DFT results

Formula, Symmetry, Case, Functional, Remark, Mean electron mass [m_e]
triclinic CsAuS2O8, P-1, -, r2SCAN, doubtful, 5.12
tetragonal K2NaZrOF5, I4mm, -, PBEsol, -, 0.57
trigonal W2MoSe4Te2, P3m1, (0001) in-plane biaxial strain of +1.5%, SCAN, -, 0.40
orthorhombic LiSr2AgP2, Amm2, -, PBEsol, -, 0.37
triclinic C18H12F4, P-1, -, HSE06+D3(BJ), doubtful, 1.95
tetragonal Cs2ScBr5, P4/mmm, -, PBEsol, doubtful, 2.43
SrPb2Te3, P-3m1, -, HSE12, -, 0.19
tetragonal Na3SeO4F, I4/mcm, -, LAK, -, 0.56